Compound, Case, Method, Remark, Step-induced dipole moment μ per edge repeat (μ > 0 lowers the work function) [D]
CoSi2, "close-packed A-step edge (square microfacet) on the (111) face, fluorite structure, unreconstructed, terrace ending in a whole Si-Co-Si layer, one layer high, from the vicinal (223) surface with terraces 15.2 Å wide, lowest-energy edge termination in PBEsol at midway chemical potentials, whose least coordinated atom is Si with 5 neighbours, with 1 more Si atom per period than the crystal and its terraces would have", DFT (PBEsol), such dipoles came out smaller than the few measured ones, 0.252